| Compound | System | Theory | Remark | Result |
|---|---|---|---|---|
| Al on Ti's site in amorphous Ti47N33O20 | mean over sites | r2SCAN | a learned potential made the glass | Bader charge of Al 2.49 e; Bader volume of Al 3.7 Å³; magnetic moment of Al 0.0 μB; distance from Al to its nearest atom 1.89 Å |
| bare Mo(110) | reaction Mo(cht)(CO)3 → Mo(cht)(CO)2* + CO* (Mo(cht)(CO)3 = tricarbonyl(cycloheptatriene)molybdenum) at a full inhibitor layer of pyridine (bound by pyridine → C5H4N* + ½ H2; 4.6 per nm²), less one molecule per cell,, 1.54 nm² cell | rev-vdW-DF2//r2SCAN+rVV10 | not checked against measurements; a spectator ligand has slipped on or left its metal; the inhibitors move aside, over an unknown barrier | reaction energy (from the separated reactants to the adsorbed products) -1.45 eV |
| c-Si | (Si_i + Sn_Si) complex, charge +1, spin 1/2, about Cs symmetry, nucleus: Si with 3 Si at 2.33 to 2.34 Å and 1 Sn at 2.53 Å, 4.7 Å from the atom with the most spin | HSE06 | this charge is never the stable one; the isotropic part lacks core polarization | isotropic ²⁹Si hyperfine coupling a -33.1 MHz; axial ²⁹Si hyperfine coupling b (A∥ = a + 2b) -1.81 MHz |
| the reaction Mo(NH2)Br2* → Mo(HBr)(NH)Br* on Mo/N-terminated β-Mo2N(001) | - | harmonic transition-state theory on RPBE//rev-vdW-DF2 | only an estimate, as no saddle converged | log10 of the forward rate constant in s⁻¹ (200 °C) -5.4; log10 of the forward rate constant in s⁻¹ (300 °C) -2.0; log10 of the forward rate constant in s⁻¹ (400 °C) 0.3 |